When substitutional P on the C site (P_{C}) in rhombohedral Si2CGe [R3m] (1/7 substitution) is calculated with GGA-PBEsol, the doped-site bond distance d_avg, averaged over the 4 nearest neighbours is 2.370 Å.